Simulation summary

a C vacancy with 4 N in place of 4 Si beside it near the interface of SiO2 on the polar faces of 4H-SiC (4H-SiC(0001) Si-face/SiO$_2$, interface no. 1, 3.8 Å on the semiconductor side) was studied in HSE06 hybrid DFT (remark: one site in one model; this method missed its lab check), where its isotropic C$\bar{1}$3 hyperfine coupling of the atom with the most spin at charge state +1 equals 150.8 MHz.